First-principles data

- Ag1 Cu1 P6 Si4 in #8: r2SCAN meta-GGA theoretical density 3.491 g/cm^3, average nearest-neighbor distance 2.250 Å, unit cell dimension a 6.546 Å, b-axis length 11.18 Å, lattice parameter c 6.547 Å, conventional-cell β 111.1 deg
- Cs2 La2 S1 Se1 Te2 in #6: HSE06 hybrid DFT theoretical density 4.869 g/cm^3, average nearest-neighbor distance 3.207 Å, average distance between Se and its 3 nearest neighbours 3.059 Å, average distance between S and its 3 nearest neighbours 2.944 Å